DFT results

| compound | space group | functional | remark | lowest optical phonon at the zone centre (negative if imaginary) [cm⁻¹] |
|---|---|---|---|---|
| BaBi | P-6m2 | PET-MAD-S 1.6 (machine-learned potential) | doubtful | 49.63 |